* monoclinic ordered Hf0.5Zr0.5O2 (P21): r2SCAN meta-GGA compression modulus 214 GPa
* triclinic CuAuAsP3 (P-1): r2SCAN+rVV10 compression modulus 81 GPa
* orthorhombic Li2Ge2S5 (Imm2): r2SCAN+rVV10 compression modulus 35 GPa
* hexagonal ScZr2B4C (P63/mmc): r2SCAN meta-GGA compression modulus 217 GPa
* orthorhombic Li5Lu3HfPt12Be49Zn2 (Pmm2): r2SCAN meta-GGA compression modulus 148 GPa
* trigonal ZrNb3In2C2 (P3m1): r2SCAN meta-GGA compression modulus 159 GPa
* Cs2AgTaTe4 (Fddd): r2SCAN meta-GGA compression modulus 13 GPa
* orthorhombic MoO2Cl2 (Fmm2): r2SCAN+rVV10 compression modulus 25 GPa
* cubic MgSc3S4 (Pm-3m): r2SCAN meta-GGA compression modulus 98 GPa
* half-Heusler ThRhSb: r2SCAN meta-GGA compression modulus 120 GPa
* monoclinic ordered Mg0.5Zn0.5Cl2 (P21/c): r2SCAN meta-GGA compression modulus 17 GPa
* trigonal ScMg7N2 (P-3m1): DFT (PBEsol) compression modulus 58 GPa